Relaxed structures from a DFT study of these cases:
- the reaction Ba(CO)* + CO(g) → Ba(CO)2* at a top Ba atom (originally bonded to 7 F) on BaF2(111)
- the reaction Ba(CO)2* + 2 F* → Ba vacancy + BaF2(CO)2(g) at a top Ba atom (originally bonded to 7 F) on BaF2(111)
- the reaction Ba* + 2 F* → Ba vacancy + BaF2(g) at a top Ba atom (originally bonded to 7 F) on BaF2(111)
- the reaction Ba* + 2 F* + 2 CO(g) → Ba vacancy + BaF2(CO)2(g) at a top Ba atom (originally bonded to 7 F) on BaF2(111)
- the etch reaction BaF2(s) + 2 CO(g) → BaF2(CO)2(g) of bulk BaF2 (Fm-3m)
- a top Ba atom (originally bonded to 7 F) carrying 1 CO on BaF2(111)
- a top Ba atom (originally bonded to 7 F) carrying 2 CO on BaF2(111)

They can include metastable forms and reference structures, such as a clean host or a free molecule. Learned potentials proposed many of the starting structures, and made any amorphous part.

A slab (27 Ba, 2 C, 54 F and 2 O atoms), relaxed in r2SCAN+rVV10 with the first 18 atoms held:
85
Lattice="13.0726 0 0 6.5363 11.3212 0 0 0 27.5" pbc="T T F"
F 0 -0.001 6
F 4.357 -0.001 6
F 8.715 -0.001 6
F 2.179 3.773 6
F 6.536 3.773 6.001
F 10.894 3.773 6.001
F 4.357 7.547 6.001
F 8.715 7.547 6.001
F 13.072 7.547 6
Ba 4.357 2.515 6.801
Ba 8.715 2.515 6.802
Ba 13.072 2.515 6.801
Ba 6.536 6.289 6.801
Ba 10.893 6.289 6.801
Ba 15.251 6.289 6.801
Ba 8.715 10.063 6.801
Ba 13.072 10.063 6.801
Ba 17.43 10.063 6.801
F 2.179 1.257 7.709
F 6.535 1.257 7.709
F 10.893 1.272 7.715
F 4.357 5.033 7.72
F 8.717 5.03 7.713
F 13.07 5.03 7.713
F 6.551 8.798 7.716
F 10.893 8.802 7.714
F 15.236 8.798 7.716
F 4.358 2.524 9.431
F 8.714 2.522 9.443
F 13.073 2.522 9.443
F 6.554 6.285 9.439
F 10.894 6.287 9.444
F 15.233 6.285 9.439
F 8.726 10.057 9.437
F 13.061 10.056 9.436
F 17.43 10.058 9.355
Ba 2.195 1.264 10.349
Ba 6.52 1.264 10.349
Ba 10.893 1.283 10.349
Ba 6.562 8.795 10.345
Ba 15.225 8.795 10.344
Ba 4.357 5.034 10.365
Ba 8.716 5.031 10.359
Ba 13.07 5.031 10.359
Ba 10.893 8.802 10.359
F 4.357 7.481 11.181
F 0.098 0.037 11.268
F 8.616 0.036 11.269
F 2.183 3.775 11.287
F 6.531 3.775 11.287
F 10.893 3.782 11.282
F 8.725 7.541 11.282
F 13.062 7.541 11.281
F 10.893 11.317 11.282
O 17.429 10.308 11.942
C 17.429 9.405 12.628
F 2.188 1.256 13.02
F 6.528 1.253 13.02
F 8.715 5.03 13.014
F 13.072 5.029 13.014
F 10.893 8.797 13.018
F 10.893 1.34 13.06
F 4.357 5.036 13.073
F 6.629 8.765 13.075
F 15.157 8.764 13.074
Ba 0.031 0.026 13.942
Ba 8.683 0.024 13.943
Ba 2.161 3.742 13.915
Ba 6.553 3.741 13.915
Ba 10.893 3.784 13.936
Ba 8.738 7.536 13.937
Ba 13.049 7.536 13.937
Ba 10.893 11.314 13.919
Ba 4.358 7.322 14.3
F 4.358 2.512 14.723
F 8.702 2.512 14.746
F 13.085 2.513 14.747
F 10.893 6.286 14.762
F 8.724 10.075 14.753
F 13.063 10.074 14.752
F 6.596 6.212 14.853
F 15.192 6.214 14.855
F 17.431 10.156 14.979
C 17.56 8.703 17.225
O 17.601 9.499 18.019

A slab (27 Ba, 2 C, 54 F and 2 O atoms), relaxed in r2SCAN+rVV10 with the first 18 atoms held:
85
Lattice="13.0726 0 0 6.5363 11.3212 0 0 0 27.5" pbc="T T F"
F 0 -0.001 6
F 4.357 -0.001 6
F 8.715 -0.001 6
F 2.179 3.773 6
F 6.536 3.773 6.001
F 10.894 3.773 6.001
F 4.357 7.547 6.001
F 8.715 7.547 6.001
F 13.072 7.547 6
Ba 4.357 2.515 6.801
Ba 8.715 2.515 6.802
Ba 13.072 2.515 6.801
Ba 6.536 6.289 6.801
Ba 10.893 6.289 6.801
Ba 15.251 6.289 6.801
Ba 8.715 10.063 6.801
Ba 13.072 10.063 6.801
Ba 17.43 10.063 6.801
F 2.178 1.26 7.714
F 6.536 1.257 7.709
F 10.896 1.259 7.713
F 4.344 5.023 7.717
F 8.729 5.021 7.715
F 13.074 5.029 7.714
F 6.534 8.822 7.716
F 10.891 8.804 7.72
F 15.25 8.805 7.709
F 4.351 2.511 9.444
F 8.725 2.508 9.436
F 13.075 2.516 9.445
F 6.54 6.29 9.354
F 10.907 6.275 9.439
F 15.243 6.285 9.443
F 8.708 10.082 9.439
F 13.064 10.059 9.431
F 17.429 10.077 9.436
Ba 6.538 1.239 10.349
Ba 8.737 5.013 10.342
Ba 6.529 8.833 10.344
Ba 15.237 8.815 10.349
Ba 2.178 1.259 10.36
Ba 10.896 1.259 10.358
Ba 4.333 5.019 10.351
Ba 13.073 5.029 10.36
Ba 10.89 8.803 10.364
F 8.772 7.58 11.172
F 8.718 0.001 11.281
F 13.073 0.01 11.281
F 6.554 3.669 11.27
F 10.903 3.767 11.28
F 15.245 3.769 11.287
F 13.066 7.55 11.288
F 17.349 7.614 11.261
F 10.894 11.314 11.289
O 6.316 6.164 11.938
C 7.106 6.62 12.612
F 6.54 1.249 13.02
F 2.182 1.256 13.017
F 10.901 1.264 13.015
F 13.071 5.031 13.016
F 15.247 8.812 13.022
F 4.295 4.992 13.074
F 8.803 4.974 13.071
F 10.874 8.794 13.076
F 6.53 8.905 13.081
Ba 4.373 0.025 13.916
Ba 8.72 0.002 13.917
Ba 13.07 0.027 13.935
Ba 6.537 3.731 13.94
Ba 10.916 3.757 13.937
Ba 15.245 3.769 13.939
Ba 13.102 7.547 13.915
Ba 17.388 7.568 13.954
Ba 8.893 7.644 14.3
F 8.713 2.499 14.747
F 15.239 6.296 14.742
F 13.07 10.062 14.722
F 17.417 10.079 14.742
F 4.371 2.505 14.751
F 13.078 2.517 14.765
F 10.978 6.278 14.866
F 8.749 10.137 14.867
F 6.543 6.249 14.974
C 5.17 7.153 17.065
O 5.823 6.857 17.933

A slab (27 Ba, 2 C, 54 F and 2 O atoms), relaxed in r2SCAN+rVV10 with the first 18 atoms held:
85
Lattice="13.0726 0 0 6.5363 11.3212 0 0 0 27.5" pbc="T T F"
F 0 -0.001 6
F 4.357 -0.001 6
F 8.715 -0.001 6
F 2.179 3.773 6
F 6.536 3.773 6.001
F 10.894 3.773 6.001
F 4.357 7.547 6.001
F 8.715 7.547 6.001
F 13.072 7.547 6
Ba 4.357 2.515 6.801
Ba 8.715 2.515 6.802
Ba 13.072 2.515 6.801
Ba 6.536 6.289 6.801
Ba 10.893 6.289 6.801
Ba 15.251 6.289 6.801
Ba 8.715 10.063 6.801
Ba 13.072 10.063 6.801
Ba 17.43 10.063 6.801
F 2.178 1.259 7.714
F 6.536 1.257 7.708
F 10.896 1.259 7.712
F 4.344 5.024 7.717
F 8.728 5.021 7.714
F 13.074 5.029 7.712
F 6.533 8.822 7.716
F 10.891 8.802 7.72
F 15.25 8.805 7.709
F 4.35 2.512 9.442
F 8.725 2.509 9.437
F 13.074 2.517 9.444
F 6.542 6.291 9.355
F 10.905 6.275 9.44
F 15.243 6.284 9.443
F 8.708 10.079 9.439
F 13.063 10.059 9.432
F 17.427 10.076 9.435
Ba 6.536 1.241 10.348
Ba 4.332 5.019 10.35
Ba 8.736 5.013 10.342
Ba 6.528 8.833 10.344
Ba 2.176 1.258 10.359
Ba 10.895 1.26 10.357
Ba 13.073 5.03 10.36
Ba 10.89 8.803 10.366
Ba 15.236 8.815 10.35
F 8.771 7.581 11.179
F 8.716 0.003 11.277
F 13.072 0.011 11.278
F 6.552 3.669 11.268
F 10.903 3.769 11.279
F 15.244 3.768 11.284
F 13.067 7.551 11.289
F 17.349 7.615 11.261
F 10.894 11.314 11.287
O 6.312 6.162 11.937
C 7.102 6.618 12.612
F 2.182 1.255 13.014
F 6.537 1.251 13.019
F 10.899 1.267 13.012
F 13.07 5.031 13.015
F 15.248 8.811 13.022
F 4.291 4.993 13.074
F 8.798 4.971 13.069
F 10.874 8.796 13.079
F 6.528 8.904 13.08
Ba 4.373 0.025 13.916
Ba 8.718 0.005 13.912
Ba 13.068 0.028 13.932
Ba 6.536 3.731 13.94
Ba 10.914 3.758 13.937
Ba 15.243 3.767 13.936
Ba 13.104 7.546 13.918
Ba 17.39 7.567 13.958
Ba 8.889 7.644 14.298
F 4.369 2.505 14.749
F 8.711 2.499 14.746
F 15.239 6.292 14.744
F 13.074 10.063 14.72
F 17.416 10.086 14.737
F 13.076 2.517 14.761
F 10.977 6.278 14.864
F 8.745 10.137 14.868
F 6.541 6.252 14.981
C 5.168 7.206 17.091
O 5.804 6.882 17.962

A slab (27 Ba, 2 C, 54 F and 2 O atoms), relaxed in r2SCAN+rVV10 with the first 18 atoms held:
85
Lattice="13.0726 0 0 6.5363 11.3212 0 0 0 27.5" pbc="T T F"
F 0 -0.001 6
F 4.357 -0.001 6
F 8.715 -0.001 6
F 2.179 3.773 6
F 6.536 3.773 6.001
F 10.894 3.773 6.001
F 4.357 7.547 6.001
F 8.715 7.547 6.001
F 13.072 7.547 6
Ba 4.357 2.515 6.801
Ba 8.715 2.515 6.802
Ba 13.072 2.515 6.801
Ba 6.536 6.289 6.801
Ba 10.893 6.289 6.801
Ba 15.251 6.289 6.801
Ba 8.715 10.063 6.801
Ba 13.072 10.063 6.801
Ba 17.43 10.063 6.801
F 2.181 1.258 7.714
F 6.54 1.255 7.716
F 10.894 1.274 7.722
F 4.358 5.036 7.717
F 8.716 5.032 7.715
F 13.07 5.034 7.718
F 6.551 8.797 7.724
F 10.895 8.802 7.718
F 15.233 8.794 7.684
F 4.369 2.522 9.435
F 8.726 2.526 9.443
F 13.074 2.521 9.441
F 15.234 6.247 9.431
F 6.552 6.294 9.444
F 10.896 6.291 9.444
F 8.72 10.061 9.442
F 13.029 10.069 9.432
F 17.463 10.083 9.36
Ba 15.083 8.705 10.26
Ba 2.199 1.27 10.364
Ba 6.535 1.276 10.37
Ba 10.907 1.293 10.367
Ba 4.372 5.022 10.371
Ba 8.719 5.034 10.367
Ba 13.058 5.006 10.373
Ba 6.573 8.798 10.37
Ba 10.864 8.806 10.373
F 4.367 0.003 11.288
F 0.093 0.054 11.269
F 8.652 0.084 11.306
F 2.186 3.78 11.288
F 6.546 3.779 11.289
F 10.894 3.786 11.286
F 4.395 7.453 11.295
F 8.725 7.543 11.288
F 13.02 7.517 11.297
C 16.969 9.795 11.784
O 17.739 10.237 12.482
F 2.202 1.271 13.035
F 6.553 1.271 13.039
F 4.378 5.04 13.04
F 8.736 5.042 13.021
F 13.082 5.041 13.022
F 10.909 8.812 13.023
F 10.9 1.377 13.07
F 6.639 8.753 13.081
F 15.213 8.784 13.094
Ba 4.382 0.01 13.929
Ba 2.199 3.789 13.928
Ba 6.553 3.782 13.934
Ba 0.071 0.046 14.016
Ba 8.715 0.047 14.009
Ba 10.908 3.804 13.957
Ba 4.394 7.516 14.022
Ba 8.747 7.545 13.957
Ba 13.078 7.551 13.96
F 4.374 2.524 14.73
F 8.714 2.541 14.78
F 13.11 2.544 14.77
F 6.567 6.272 14.775
F 10.92 6.305 14.783
F 15.264 6.284 14.753
F 8.754 10.083 14.775
F 13.086 10.086 14.763
F 17.429 10.107 15.023
C 17.365 8.427 17.124
O 17.3 9.114 18.014

A slab (27 Ba, 2 C, 54 F and 2 O atoms), relaxed in r2SCAN+rVV10 with the first 18 atoms held:
85
Lattice="13.0726 0 0 6.5363 11.3212 0 0 0 27.5" pbc="T T F"
F 0 -0.001 6
F 4.357 -0.001 6
F 8.715 -0.001 6
F 2.179 3.773 6
F 6.536 3.773 6.001
F 10.894 3.773 6.001
F 4.357 7.547 6.001
F 8.715 7.547 6.001
F 13.072 7.547 6
Ba 4.357 2.515 6.801
Ba 8.715 2.515 6.802
Ba 13.072 2.515 6.801
Ba 6.536 6.289 6.801
Ba 10.893 6.289 6.801
Ba 15.251 6.289 6.801
Ba 8.715 10.063 6.801
Ba 13.072 10.063 6.801
Ba 17.43 10.063 6.801
F 2.179 1.257 7.705
F 6.535 1.257 7.704
F 10.893 1.257 7.704
F 4.357 5.032 7.711
F 8.715 5.031 7.705
F 13.072 5.031 7.705
F 6.536 8.804 7.711
F 10.894 8.805 7.704
F 15.252 8.804 7.712
F 4.356 2.518 9.437
F 8.714 2.514 9.435
F 13.073 2.515 9.435
F 6.536 6.29 9.438
F 10.894 6.289 9.435
F 15.252 6.289 9.438
F 8.713 10.062 9.436
F 13.074 10.062 9.436
F 17.43 10.061 9.437
Ba 2.179 1.256 10.344
Ba 6.532 1.257 10.342
Ba 10.893 1.258 10.343
Ba 8.715 5.03 10.344
Ba 13.073 5.03 10.346
Ba 10.895 8.806 10.341
Ba 4.357 5.038 10.357
Ba 6.532 8.802 10.355
Ba 15.256 8.801 10.358
F 2.18 3.772 11.256
F 6.535 3.773 11.256
F 10.893 3.774 11.253
F 8.718 7.547 11.253
F 13.071 7.547 11.257
F 17.431 7.552 11.276
F 6.536 11.318 11.256
F 10.892 11.319 11.256
F 15.249 11.319 11.253
F 2.18 1.255 12.983
F 6.529 1.258 12.98
F 10.893 1.269 12.976
F 4.357 5.041 13.004
F 8.719 5.027 12.982
F 13.07 5.028 12.983
F 6.541 8.796 13.008
F 10.893 8.806 12.983
F 15.251 8.795 13.01
Ba 8.71 0.006 13.881
Ba 13.071 0.003 13.886
Ba 2.178 3.766 13.887
Ba 6.536 3.764 13.887
Ba 10.894 3.771 13.891
Ba 8.732 7.544 13.883
Ba 13.061 7.546 13.889
Ba 4.365 7.56 13.944
Ba 10.891 11.319 13.893
F 4.356 2.51 14.694
F 8.713 2.515 14.693
F 13.073 2.515 14.694
F 6.565 6.262 14.702
F 10.896 6.285 14.69
F 15.224 6.265 14.704
F 8.711 10.059 14.692
F 13.071 10.064 14.684
F 17.422 10.111 14.655
C 6.34 8.141 16.634
C 15.602 8.124 16.64
O 14.56 8.258 17.048
O 7.369 8.095 17.093

A molecule (1 Ba, 2 C, 2 F and 2 O atoms), relaxed in r2SCAN+rVV10:
7
pbc="F F F"
Ba 1.303 -0.129 0.744
F -0.715 0.148 -0.282
F 1.582 0.941 2.655
C -1.011 -2.247 0.707
O -2.062 -2.56 0.456
C 0.794 1.684 -1.764
O 0.109 2.164 -2.516
